DFT results

am-InGaZnO4, O atom (bonded to 1 In, 1 Ga and 1 Zn; to 1 In, 1 Ga and 2 Zn without the defect; 2.65 Å from the defect) at interstitial H (charge -1; as a hydroxyl; nearest metals Zn at 2.6 Å, Ga at 2.7 Å, In at 2.7 Å, Zn at 2.8 Å and Ga at 2.8 Å) | LAK on r2SCAN geometries (remark: such values missed their lab check; a learned potential made the glass; metals trap two of the electrons, and in HSE06 such forms are almost never as stable as charge +1) | electric quadrupole coupling constant C_Q of the O-17 nucleus 4.47 MHz